[GGA-PBEsol] SrPbTi2O6 (#121), biaxial ε∥ = +1%, (001) plane: lattice strain Δd/d0 of the (001) planes = -0.757 %
[GGA-PBEsol] Al5PAs4 (#82), biaxial ε∥ = -3%, (001) plane: lattice strain Δd/d0 of the (001) planes = 2.949 %
[GGA-PBE] RbBa4Sb3O (#140), biaxial ε∥ = -2%, (001) plane: lattice strain Δd/d0 of the (001) planes = 1.242 %
[GGA-PBEsol] K2SbNbO6 (P4/mmm), -0.8% biaxial strain in the (001) plane: lattice strain Δd/d0 of the (001) planes = 0.279 %
[GGA-PBEsol] rutile SnO2, biaxial ε∥ = +0.8%, (001) plane: lattice strain Δd/d0 of the (001) planes = -0.549 %
[GGA-PBEsol] α-cristobalite-like CO2, biaxial ε∥ = -1.2%, (001) plane: lattice strain Δd/d0 of the (001) planes = 0.716 %
[GGA-PBEsol] chalcopyrite AgGaSe2 (I-42d), +4.5% biaxial strain in the (001) plane: lattice strain Δd/d0 of the (001) planes = -6.943 %
[r²SCAN] Th2SbN2 (#139), biaxial ε∥ = -2%, (001) plane: lattice strain Δd/d0 of the (001) planes = 1.589 %
[r²SCAN] LaAu2Si2 (#139), biaxial ε∥ = -1.5%, (001) plane: lattice strain Δd/d0 of the (001) planes = 1.397 %
[r²SCAN] Tl3GeF7 (P4/mbm), -1.6% biaxial strain in the (001) plane: lattice strain Δd/d0 of the (001) planes = 1.733 %
[GGA-PBEsol] ZrTiN2 (P4/mmm), -2.4% biaxial strain in the (001) plane: lattice strain Δd/d0 of the (001) planes = 0.864 %
[PBE+D3(BJ)] α-SnO (#129), biaxial ε∥ = +1%, (001) plane: lattice strain Δd/d0 of the (001) planes = -0.682 %
[GGA-PBEsol] NbP (I41md), +1.5% biaxial strain in the (001) plane: lattice strain Δd/d0 of the (001) planes = -1.402 %
[GGA-PBE] Ba2ZrTiO6 (#123), biaxial ε∥ = +0.75%, (001) plane: lattice strain Δd/d0 of the (001) planes = -0.458 %
[GGA-PBEsol] Fe7PtPd6 (#123), biaxial ε∥ = +1.5%, (001) plane: lattice strain Δd/d0 of the (001) planes = -1.556 %
[GGA-PBE] KLaZr2O6 (#121), biaxial ε∥ = +1.6%, (001) plane: lattice strain Δd/d0 of the (001) planes = -0.992 %